First-principles data

## gaseous Fe(C10H16NO2)(hmds) (C10H16NO2 has SMILES CC([O-])=CC(C)=NCC1CCCO1), of the crystal in space group P21/c, Z = 4 (primitive cell)
r2SCAN on an unrelaxed geometry taken from a crystal results
S = 1 − S = 2 energy difference: 100 kJ/mol
S = 0 − S = 2 energy difference: 260 kJ/mol